Si(110) with one H on each top Si atom, etch step I(g) → I (on its neighbour Si), with the surface's Si-Si parted (the first reaction of I• near the Si-Si chain bond of (*Si)(*SiH)2SiI), surface area of 1.25 nm² per cell by HSE06-D3(BJ)//r2SCAN+rVV10 with a CCSD(T) cluster correction (remark: not checked against measurements; without the halogen atom's spin-orbit coupling) -> binding energy of the reactant on the surface before reaction (negative if bound) -0.29 eV, reaction energy relative to the separated reactants -0.26 eV